DFT results

Within DD-PBE0 on HSE06 geometries, the O_{i}–O_{i} pair in baddeleyite-type hafnium oxide (charge -1, spin 1/2, about C1 symmetry, nucleus: O with 1 O at 1.46 Å and 3 Hf at 2.17 to 2.79 Å, part of the defect, 4.48 Å from the atom with the most spin) (remark: this charge is never the stable one) is found to have an isotropic ¹⁷O hyperfine coupling a of 0.09 MHz, an axial ¹⁷O hyperfine coupling b (A∥ = a + 2b) of -0.09 MHz, a quadrupole coupling eQVzz/h of ¹⁷O of -18.7 MHz and a net spin on the atom (in its Voronoi cell) of 0.000 electrons.
(cyclopentadienyl)tris(dimethylamido)hafnium adsorbed on a full inhibitor layer of HCOOH (bound by HCOOH → CHO2* + ½ H2; 6.7 per nm²) on bare Cu(111) surface (supercell area of 1.48 nm²) was studied in r²SCAN+rVV10, where its shortest distance from the molecule's Hf to an inhibitor's H equals 3.07 Å, its height of the precursor's Hf above the undisturbed layer's top heavy atom equals 3.8 Å and its net Bader charge of the adsorbed molecule equals 0.04 e.
a slab model of the tetragonal ZrO2 (101) surface (P42/nmc, free-standing, 3 cation layers) (planes indexed using lattice constants 3.6, 3.6, 5.2 Å, after adsorption of 4 H2O on each face of the 45 Å² cell) was studied in r²SCAN+rVV10 (remark: this method missed its lab check), where its surface energy (mean of both faces, relative to the crystal and free H2O at 0 K) equals -0.30 J/m² and its energy change from the bare film (per H2O taken up, negative if favorable) equals -1.243 eV.
the gas-phase reaction Ru(Me-amd)2(CO)2 → RuH(Me-amd)(CO)2 + CH3NC(CH3)NCH2 (Me-amd: N,N'-dimethylacetamidinate) was studied in r²SCAN+rVV10//PBE0-D3(BJ) (remark: the same calculation in ωB97M-V missed its lab check on main-group barriers; the saddle lies below the separated products; a bond opens before this saddle, over an unknown barrier), where its activation enthalpy at 298 K (one step) equals 114.7 kJ/mol.
an isolated pair of neutral Ti and Lu atoms (lowest electronic state found, head-on collision, by centre-of-mass energy) was studied in scalar-relativistic Hartree-Fock (remark: not checked against measurements), where its distance of closest approach (at 3000 eV) equals 0.4387 Å.
The removal of one surface atom as TiF(g) on initially bare TiN(100), after replacing 5.6 N per nm² by 3 F each (0.71 nm² cell) was studied in RPBE//r²SCAN+rVV10 (remark: not checked against measurements; a rebuilt layer, which a real surface needn't reach; an upper bound), where its removal energy (at the easiest site found, with any ligands taken from the surface) equals 4.48 eV.
one Ta atom on free-standing monolayer GaS with one S vacancy in the upper face was studied in HSE06+rVV10 on r²SCAN+rVV10 geometries (remark: not checked against measurements; the top is a crossing of two electronic states; a trap on the path costs more to leave; from below, a trap on the path costs more to leave; assumes that the spin changes freely), where its barrier to pass through the sheet from where it lands (from above) equals 2.55 eV and its barrier to pass through the sheet from where it lands (from below) equals 0.00 eV.
Within RPBE//r²SCAN+rVV10, the reaction OH* + CF3COOH → O2CCF3* + H2O (surface group's replacement) on hydroxylated wurtzite ZnO(0001) (5.6 bridging OH nm⁻²) (surface supercell of 1.08 nm²) (remark: not checked against measurements; the polar slab has an unscreened field) is found to have a reaction energy (from the separated reactants to the separated products, at the best site found) of -0.94 eV.